Formula; Space group; Case; Method; Remark; Formation energy [eV]
monoclinic Cd₅SSeTe₃; Cm; neutral vacant Cd site (VCd) (next to 1 Se and 3 Te), 30-atom supercell, elemental reference states; MS1; doubtful: it includes the strain energy of another functional's geometry; 2.60
Sr2RuCoSi2; P-4m2; neutral Si vacancy, 24-atom cell, from the pure elements; OFR2; doubtful: it includes the strain energy of another functional's geometry; 3.51